Relaxed structures from a DFT study of an O vacancy near the interface of Hf0.5Zr0.5O2/SiO2 on Si(001)

They can include metastable forms and reference structures, such as a clean host or a free molecule. Learned potentials proposed many of the starting structures, and made any amorphous part.

A periodic cell (H8Hf34O259Si244Zr32), relaxed in HSE06:
577
Lattice="10.8885 10.8885 0 -10.8885 10.8885 0 1.0861 -0.355 38.0228" pbc="T T T"
O -2.56 8.109 0.221
O -8.029 13.611 0.161
O 2.86 13.61 0.159
O -2.56 18.997 0.218
Si -1.42 9.264 0.276
Si -6.853 14.735 0.297
Si 4.036 14.734 0.294
Si -1.418 20.151 0.27
Si 1.6 1.723 0.423
Si 2.015 7.054 0.386
Si -6.775 9.388 0.439
Si 4.115 9.39 0.441
Si 1.601 12.611 0.422
Si 2.015 17.94 0.38
Si -3.677 6.968 0.507
Si -3.676 17.856 0.505
Si -1.705 3.57 0.627
Si -3.377 12.681 0.585
Si 7.511 12.681 0.586
Si -1.705 14.458 0.626
Si 0.25 8.146 1.557
Si -8.055 10.941 1.631
Si 2.834 10.942 1.633
Si 0.251 19.032 1.553
Si 3.031 5.457 1.727
Si -2.403 10.901 1.724
Si 8.487 10.9 1.722
Si -5.212 13.666 1.669
Si 5.676 13.666 1.669
Si 3.031 16.345 1.724
Si -2.572 5.382 1.813
Si -5.247 8.188 1.756
Si 5.643 8.187 1.756
Si -2.572 16.27 1.812
Si 0.108 2.757 1.861
Si 0.108 13.645 1.86
Si -1.096 6.791 3.005
Si -9.356 9.531 3.006
Si 1.533 9.532 3.008
Si -6.613 12.265 2.988
Si 4.275 12.266 2.989
Si -1.095 17.68 3.004
Si 1.564 4.154 3.075
Si -6.543 6.797 3.133
Si 4.347 6.797 3.134
Si -3.851 9.568 3.056
Si 7.04 9.567 3.055
Si 1.564 15.043 3.073
Si -1.101 1.288 3.198
Si -3.961 4.105 3.167
Si -1.101 12.178 3.198
Si -3.96 14.993 3.166
Si -2.536 2.704 4.442
Si 0.217 5.485 4.447
Si -7.973 8.187 4.391
Si -2.479 8.162 4.378
Si 2.916 8.188 4.392
Si -5.255 10.913 4.391
Si 5.634 10.912 4.39
Si -7.956 13.626 4.386
Si -2.536 13.594 4.442
Si 2.931 13.627 4.385
Si 0.217 16.373 4.446
Si -2.478 19.05 4.377
Si -5.243 5.464 4.543
Si -10.629 10.832 4.501
Si 0.26 10.834 4.502
Si -5.242 16.353 4.543
Si -1.154 4.089 5.778
Si 4.255 4.079 5.81
Si -3.829 6.833 5.809
Si 1.571 6.843 5.785
Si -6.6 9.541 5.766
Si -1.149 9.495 5.802
Si 4.289 9.541 5.766
Si -3.904 12.25 5.785
Si 6.985 12.249 5.785
Si -9.28 12.257 5.792
Si 1.608 12.259 5.793
Si -1.153 14.978 5.778
Si 4.254 14.968 5.809
Si -3.828 17.722 5.809
Si 1.571 17.731 5.785
Si -1.149 20.383 5.801
Si 0.215 2.725 7.136
Si 2.913 5.471 7.141
Si -5.225 8.189 7.142
Si 5.664 8.189 7.142
Si -2.523 10.884 7.119
Si 8.365 10.883 7.118
Si -5.249 13.615 7.146
Si 0.215 13.615 7.137
Si 5.639 13.615 7.145
Si 2.912 16.359 7.141
Si -2.494 5.446 7.169
Si 0.209 8.156 7.17
Si -7.934 10.904 7.165
Si 2.954 10.905 7.165
Si -2.493 16.335 7.17
Si 0.209 19.044 7.17
Si -1.171 1.36 8.478
Si -3.888 4.08 8.501
Si 1.562 4.113 8.494
Si -6.592 6.808 8.494
Si -1.143 6.805 8.541
Si 4.297 6.809 8.495
Si -9.316 9.527 8.503
Si -3.86 9.546 8.506
Si 1.573 9.528 8.502
Si 7.029 9.545 8.507
Si -1.171 12.249 8.479
Si -6.573 12.266 8.53
Si 4.315 12.266 8.529
Si -3.887 14.969 8.503
Si 1.561 15.002 8.495
Si -1.143 17.693 8.542
Si 2.953 2.783 9.843
Si 0.17 10.868 9.833
Si 11.058 10.867 9.832
Si 2.953 13.672 9.843
Si -5.24 5.444 9.864
Si 0.212 5.44 9.89
Si 5.649 5.445 9.866
Si -7.935 8.179 9.863
Si -2.521 8.176 9.882
Si 2.953 8.181 9.862
Si 8.367 8.176 9.883
Si -5.193 10.911 9.875
Si 5.695 10.911 9.874
Si -2.538 13.595 9.861
Si 8.349 13.594 9.858
Si 0.211 16.328 9.892
Si 1.561 1.378 11.078
Si 1.561 12.267 11.079
Si -1.201 4.082 11.199
Si -3.901 6.815 11.221
Si 1.586 6.82 11.221
Si 6.988 6.816 11.224
Si -6.532 9.531 11.202
Si 4.355 9.534 11.202
Si -1.202 14.972 11.204
Si 1.586 17.708 11.223
Si 4.316 4.106 11.276
Si -1.182 9.538 11.268
Si 9.707 9.538 11.268
Si -3.861 12.247 11.293
Si 7.028 12.246 11.291
Si 4.315 14.994 11.275
Si 0.173 2.652 12.439
Si -7.921 10.972 12.404
Si 2.966 10.973 12.407
Si 0.174 13.541 12.442
Si -2.55 5.462 12.573
Si 2.965 5.518 12.611
Si -5.207 8.178 12.637
Si 0.22 8.172 12.581
Si 5.682 8.181 12.636
Si -2.553 16.351 12.58
Si 2.966 16.404 12.613
Si 0.22 19.061 12.582
Si -2.557 10.849 12.702
Si 8.332 10.85 12.702
Si -5.211 13.62 12.664
Si 5.676 13.619 12.661
Si 1.53 4.044 13.71
Si -9.221 9.604 13.747
Si 1.666 9.604 13.749
Si 1.532 14.932 13.716
Si -1.161 6.814 13.929
Si -6.611 12.202 13.929
Si -1.105 12.211 13.935
Si 4.277 12.205 13.932
Si 9.783 12.211 13.937
Si -1.16 17.706 13.933
Si -3.88 15.014 14.034
Si 7.013 15.013 14.024
Si -6.634 6.921 14.056
Si 4.251 6.927 14.053
Si -3.884 9.477 14.153
Si 7.006 9.479 14.153
Si 2.622 2.52 15.069
Si 0.041 5.179 15.066
Si 2.621 13.407 15.077
Si 0.042 16.069 15.07
Si 0.564 0.186 15.166
Si -2.17 2.97 15.195
Si -7.608 8.778 15.221
Si 3.281 8.785 15.223
Si -5.79 10.403 15.231
Si 5.101 10.406 15.23
Si 0.56 11.072 15.169
Si -2.167 13.857 15.196
Si -5.032 5.765 15.322
Si 5.85 5.776 15.323
Si -2.647 7.844 15.468
Si 8.242 7.848 15.472
O 1.563 1.397 15.6
O 1.561 12.282 15.602
O -1.051 4.084 15.669
O -1.051 14.974 15.67
O -3.827 6.765 15.775
O 7.063 6.768 15.774
H 0.826 5.807 16.151
H 0.825 16.693 16.157
O 3.047 3.327 16.412
O 3.04 14.204 16.428
O -2.718 13.095 16.532
O 8.151 13.104 16.529
O 0.325 10.257 16.574
H -5.509 10.831 16.631
H 5.381 10.833 16.631
O 0.327 21.145 16.569
O 5.109 5.427 16.732
O 2.509 8.677 16.698
O 5.131 16.273 16.728
O 2.501 19.55 16.691
O -1.97 8.106 16.949
O -1.975 18.999 16.957
Si 1.298 9.376 17.546
Si 1.299 20.262 17.541
O -4.411 14.476 17.899
Si 2.579 3.395 17.957
O -0.855 5.933 17.992
Si -3.036 13.635 18.023
Si 7.857 13.614 18.035
Si 2.574 14.278 17.974
O 6.465 14.436 17.963
O -0.854 16.831 18.002
O 1.063 4.004 18.076
Si 5.304 4.67 18.136
O 1.058 14.89 18.089
Si 5.305 15.542 18.148
Si -1.092 7.523 18.194
O 0.351 8.253 18.217
Si -1.096 18.42 18.203
O 0.345 19.152 18.225
O -1.667 3.493 18.503
O -1.673 14.394 18.507
O 3.819 4.217 18.633
Si -0.392 4.515 18.645
O -8.248 12.807 18.581
O 2.64 12.806 18.61
O 3.814 15.107 18.642
O -8.907 10.271 18.7
O 1.967 10.273 18.716
Si -0.394 15.411 18.652
O -3.455 12.438 18.998
O 7.48 12.388 18.992
O -4.975 5.598 19.314
O 5.918 5.592 19.317
Si -8.837 11.66 19.534
O -1.858 7.77 19.628
Si 2.051 11.655 19.561
O -1.862 18.671 19.639
O 0.537 1.242 19.901
O 0.548 12.14 19.946
O -4.259 10.119 19.998
O 6.619 10.101 20.025
O -0.17 4.759 20.217
O -0.177 15.657 20.225
Si 7.513 11.446 20.291
Si -3.386 11.472 20.277
O 9.102 11.131 20.497
O -1.794 11.164 20.452
Si -4.518 5.232 20.826
Si -4.531 16.126 20.836
O -7.97 11.515 20.882
O 2.92 11.49 20.907
Si -0.516 1.026 21.082
O -3.074 4.579 21.088
Si -0.542 11.933 21.091
O -3.081 15.494 21.12
Si -1.654 8.019 21.224
Si -1.698 18.917 21.238
Hf -4.877 8.83 21.334
Hf 5.956 8.828 21.357
O -4.514 6.705 21.523
O 6.323 6.708 21.535
O -5.616 15.085 21.477
O 5.282 15.09 21.478
O -0.44 8.938 21.567
O -0.523 19.864 21.632
O -3.827 12.134 21.673
O 7.058 12.124 21.675
O 3.253 16.677 21.722
Zr -1.177 4.483 21.828
O 3.253 5.8 21.755
Zr -1.174 15.388 21.841
O -0.87 2.419 21.901
O -6.728 8.265 21.926
O -0.879 13.331 21.909
O 4.089 8.276 21.966
O -2.996 8.61 22.031
O 7.838 8.6 22.041
O -1.548 6.613 22.084
O -1.568 17.514 22.094
O 2.852 3.19 22.217
O 2.866 14.063 22.222
Si 3.896 15.289 22.248
O 1.566 18.621 22.189
Si 3.895 4.403 22.257
O 0.153 0.307 22.374
O 1.496 7.611 22.436
O 0.043 11.18 22.401
Si 3.029 18.11 22.417
Si 3.009 7.2 22.507
O -5.454 10.284 22.622
O 5.386 10.302 22.636
Hf 3.143 11.95 22.817
Hf -7.757 11.964 22.793
O 0.373 4.765 23.177
Zr 0.667 9.269 23.189
O 0.393 15.701 23.183
Zr 0.699 20.145 23.161
O -8.29 10.003 23.312
O 2.551 9.991 23.341
Zr -3.287 6.668 23.357
Zr -3.304 17.561 23.367
Hf -4.311 11.776 23.568
Hf 6.583 11.778 23.574
O -6.011 12.84 23.604
O 4.89 12.852 23.618
O 1.572 12.727 23.738
O 1.595 1.852 23.765
O 3.856 4.618 23.913
O -2.045 4.924 23.95
O -4.424 5.053 23.862
O 3.845 15.517 23.903
O -4.422 15.944 23.878
Hf -0.445 1.591 23.975
Hf -0.468 12.466 23.992
O -2.487 12.899 24.044
O 8.415 12.913 24.034
O -2.033 15.792 23.974
O -5.002 7.646 24.087
O 5.894 7.655 24.1
O 3.351 18.128 24.088
Hf 1.848 3.863 24.215
O 3.4 7.23 24.156
Zr -6.442 9.23 24.169
Zr 4.439 9.236 24.201
Hf 1.846 14.737 24.214
Zr -0.443 6.083 24.745
O 0.586 18.747 24.716
O -2.148 7.498 24.814
O -0.253 10.662 24.804
O 10.634 10.679 24.793
Zr -0.458 16.937 24.78
O -2.16 18.358 24.835
O -4.646 10.193 24.942
O 6.253 10.194 24.943
Hf 5.048 16.851 25.031
Hf 5.049 5.958 25.057
O -7.176 11.241 25.134
O 3.72 11.236 25.12
Zr -3.383 14.538 25.076
Zr 7.52 14.551 25.059
O 0.13 3.097 25.319
O 0.119 13.981 25.31
O 1.414 5.605 25.399
O 1.395 16.395 25.488
O -4.325 12.61 25.565
O 6.583 12.611 25.567
Zr -6.358 13.114 25.767
Zr 4.551 13.126 25.766
O 2.707 13.911 25.937
O 2.702 3.061 25.955
O -5.299 14.938 25.993
O 5.597 14.948 25.981
Hf 2.191 7.354 26.126
O -7.179 8.792 26.079
O 3.737 8.808 26.122
Hf 2.156 18.228 26.064
O -4.165 6.304 26.363
O 6.71 6.297 26.386
O -1.043 6.063 26.632
O 3.774 6.054 26.6
O -2.261 9.774 26.582
O 8.638 9.776 26.585
O 3.769 16.956 26.564
O -1.091 16.905 26.658
Hf -2.557 7.608 26.825
Hf 8.316 7.601 26.843
Hf -0.344 10.438 26.84
Hf 10.547 10.468 26.839
Zr -4.056 10.657 26.812
Zr 6.846 10.66 26.814
O 1.478 0.799 26.928
O 1.288 9.128 26.936
O 1.468 11.679 26.922
O 1.279 20.031 26.933
O -2.886 3.782 26.96
Zr -7.853 10.488 26.975
Zr 3.042 10.509 26.987
O -2.895 14.656 26.971
O -0.936 1.492 27.129
O -0.943 12.362 27.119
Hf 0.94 2.733 27.219
Hf 0.934 13.619 27.211
O -6.179 11.815 27.402
O 4.716 11.816 27.396
O -4.357 8.828 27.625
O 6.545 8.825 27.629
Zr -4.376 4.954 27.937
Zr -4.38 15.833 27.957
O 1.898 6.876 28.139
O -0.921 7.954 28.122
O 1.903 17.779 28.105
O -0.916 18.82 28.105
O -3.614 12.05 28.232
O 7.281 12.061 28.228
O -0.488 3.951 28.256
O -0.492 14.822 28.261
O 2.253 3.776 28.406
O 2.256 14.668 28.383
Hf -2.006 13.406 28.452
Hf 8.883 13.427 28.453
O -5.971 14.58 28.529
O 4.923 14.577 28.502
Zr 3.376 5.475 28.586
O -2.838 6.19 28.581
Zr 3.365 16.378 28.554
O -2.852 17.077 28.607
Hf -0.907 5.892 28.81
Hf -0.92 16.765 28.819
O -5.67 6.424 28.906
O 5.222 6.421 28.928
O 10.622 10.344 28.929
O -0.255 10.351 28.934
O -8.109 9.716 28.955
O 2.771 9.732 28.964
Zr 0.827 8.534 29.07
Zr 0.827 19.416 29.052
Zr -5.278 12.793 29.267
Zr 5.616 12.806 29.259
O 0.914 1.881 29.443
O 0.923 12.772 29.435
Hf -5.101 8.351 29.459
Hf 5.793 8.351 29.463
O -3.585 14.365 29.478
O 7.302 14.379 29.474
O -5.476 10.481 29.7
O 5.418 10.481 29.692
O -7.144 12.403 29.967
O 3.751 12.412 29.959
O 0.183 6.95 30.204
O 0.189 17.834 30.193
Hf 2.358 2.966 30.294
O -1.629 12.77 30.338
O 9.253 12.775 30.336
Hf 2.364 13.866 30.276
O 2.911 15.994 30.44
O 2.912 5.096 30.465
O -3.5 8.219 30.461
O 7.395 8.229 30.462
Hf -7.267 10.374 30.593
Hf 3.634 10.383 30.595
Zr 0.003 11.392 30.66
Zr 10.885 11.385 30.655
O -1.329 4.669 30.826
O -1.33 15.557 30.826
O -6.451 8.494 30.976
O 4.439 8.498 30.977
O 0.889 9.372 30.979
O 0.898 20.26 30.966
O -5.039 13.41 31.33
O 5.854 13.413 31.325
Zr -2.962 14.15 31.483
Zr 7.928 14.152 31.483
O 1.976 0.865 31.679
O 1.063 3.696 31.742
O 1.979 11.754 31.676
O 1.068 14.588 31.728
Si -0.3 4.511 32.048
Si -3.163 8.43 32.023
Si 7.729 8.43 32.025
Si -0.296 15.399 32.044
O 3.513 14.278 32.142
O 3.506 3.38 32.16
O -3.795 4.959 32.175
Hf 0.281 7.874 32.234
O -3.796 15.844 32.175
Hf 0.287 18.762 32.224
O 2.413 7.222 32.342
O -1.705 7.871 32.288
O 2.416 18.113 32.336
O -1.7 18.762 32.283
O -3.405 9.978 32.391
O 7.481 9.977 32.399
O -0.996 11.025 32.374
O 9.889 11.022 32.37
Zr 2.527 16.084 32.548
Zr 2.522 5.191 32.562
Si -6.051 13.496 32.605
Si 4.839 13.501 32.597
O 0.353 5.825 32.707
O -3.07 12.618 32.714
O 7.818 12.618 32.715
O 0.357 16.714 32.698
O -7.662 9.852 32.77
O 3.232 9.855 32.771
O -4.362 7.621 32.856
O 6.531 7.617 32.853
O 4.759 5.977 33.05
Hf -6.81 7.97 33.035
Hf 4.075 7.968 33.037
Si -2.469 11.158 33.013
Si 8.418 11.159 33.015
O -6.613 12.014 32.979
O 4.275 12.019 32.97
O 4.759 16.865 33.046
Si -8.125 11.375 33.071
Si 2.765 11.377 33.069
O -1.098 3.608 33.169
Si -4.485 5.971 33.192
Si 6.404 5.969 33.192
O -1.09 14.494 33.166
O -5.451 14.211 33.941
O 5.435 14.213 33.937
O 0.309 8.726 34.025
O 0.312 19.611 34.018
O 1.94 0.793 34.391
O 1.942 11.682 34.388
O 2.456 5.244 34.515
O 2.456 16.131 34.502
O -3.678 5.861 34.604
O -2.627 10.974 34.633
O 8.266 10.977 34.635
O -3.677 16.747 34.603
Si -0.884 3.448 34.825
Si -0.882 14.335 34.823
O 3.435 7.655 34.901
O 3.435 18.541 34.897
O 0.638 2.889 35.175
O 0.64 13.777 35.176
O -1.608 7.469 35.347
O -2.074 13.402 35.343
O 8.813 13.404 35.347
O -1.607 18.356 35.342
O 3.497 2.54 35.426
O -1.239 4.917 35.386
O 3.497 13.429 35.424
O -1.239 15.803 35.383
Si 1.97 1.952 35.533
Si 2.469 6.498 35.535
Si -0.119 8.154 35.46
Si 1.971 12.84 35.532
Si -5.768 13.692 35.469
Si 5.12 13.692 35.465
Si 2.468 17.382 35.527
Si -0.118 19.039 35.453
Si -2.384 6.069 35.574
O -4.672 12.477 35.611
O 6.216 12.478 35.606
Si -2.383 16.956 35.572
Si -3.062 12.148 35.652
Si 7.825 12.149 35.653
O 0.962 7.013 35.829
O 0.961 17.896 35.822
O -0.076 9.231 36.705
O -5.447 14.692 36.717
O 5.442 14.691 36.715
O -0.074 20.116 36.699
O 1.886 1.257 36.994
O 2.894 5.925 36.995
O 1.888 12.143 36.992
O 2.894 16.81 36.988
O -3.008 6.005 37.071
O -3.006 16.893 37.069
O -2.723 11.696 37.154
O 8.161 11.696 37.155
H -0.144 3.637 37.318
H -5.042 9.607 37.252
H 5.846 9.608 37.254
H -0.145 14.525 37.317
O -6.775 7.906 37.989
O 4.113 7.908 37.993
